Calculated properties

We ran r2SCAN meta-GGA on titanium on the silicon site complexed with an interstitial nitrogen atom in 4H-CSi (4H polytype, charge +2, Cs symmetry, atom: the defect's N, with 1 C, 1 Si and 1 Ti as neighbours) and found that its highest local vibrational mode (LVM) frequency with only this atom allowed to move is 1092 cm⁻¹, its second-highest vibrational wavenumber from the single-atom partial Hessian (all other atoms frozen) is 531 cm⁻¹ and its Einstein wavenumber along the softest principal axis (all other atoms fixed) is 332 cm⁻¹. We ran r2SCAN meta-GGA on Hf on Al's site next to interstitial N in wurtzite AlN (P63mc) (charge +1, C1 but nearly Cs symmetry, atom: the defect's N, with 1 N, 2 Al and 1 Hf as neighbours) (remark: the structure changed as it relaxed) and found that its highest local vibrational mode (LVM) frequency with only this atom allowed to move is 984 cm⁻¹, its second-highest vibrational wavenumber from the single-atom partial Hessian (all other atoms frozen) is 573 cm⁻¹ and its Einstein wavenumber along the softest principal axis (all other atoms fixed) is 438 cm⁻¹. When As on Ga's site next to Be on Ga's site in zinc-blende GaAs (F-43m) (charge +1, Cs symmetry, atom: the defect's Be, with 4 As as neighbours) is calculated with r2SCAN meta-GGA, the highest local vibrational mode (LVM) frequency with only this atom allowed to move is 481 cm⁻¹, the second-highest vibrational wavenumber from the single-atom partial Hessian (all other atoms frozen) is 463 cm⁻¹ and the Einstein wavenumber along the softest principal axis (all other atoms fixed) is 407 cm⁻¹. We ran HSE06 at r2SCAN's lattice on Cu on Zn's site next to Na on Zn's site in wurtzite ZnO (P63mc) (charge -1, Cs symmetry, atom: the defect's Na, with 4 O as neighbours) and found that its highest local vibrational mode (LVM) frequency with only this atom allowed to move is 283 cm⁻¹. We ran r2SCAN meta-GGA on phosphorus on the germanium site complexed with phosphorus on the silicon site in zinc-blende GeSi (F-43m) (an ordered alloy, charge +1, C3v symmetry, atom: the defect's P nearest to Si, with 3 Si and 1 P as neighbours) and found that its highest local vibrational mode (LVM) frequency with only this atom allowed to move is 333 cm⁻¹, its second-highest vibrational wavenumber from the single-atom partial Hessian (all other atoms frozen) is 333 cm⁻¹ and its Einstein wavenumber along the softest principal axis (all other atoms fixed) is 224 cm⁻¹. We ran GGA-PBEsol on oxygen on the nitrogen site complexed with a missing boron atom in hexagonal BN (at the measured lattice, charge -2, C2 symmetry, atom: the defect's O, with 2 B as neighbours) and found that its highest local vibrational mode (LVM) frequency with only this atom allowed to move is 957 cm⁻¹. When carbon on the oxygen site complexed with carbon on the oxygen site in HfO4Zr (Pc) (polar orthorhombic phase, Hf and Zr in alternate (001) planes, charge +4, at a 4-fold site of O, C1 symmetry, atom: one of the defect's two C, with 1 C, 2 Zr, 2 Hf and 4 O as neighbours) is calculated with r2SCAN meta-GGA (remark: the structure may be metastable in r2SCAN), the highest local vibrational mode (LVM) frequency with only this atom allowed to move is 1098 cm⁻¹, the second-highest vibrational wavenumber from the single-atom partial Hessian (all other atoms frozen) is 754 cm⁻¹ and the Einstein wavenumber along the softest principal axis (all other atoms fixed) is 469 cm⁻¹.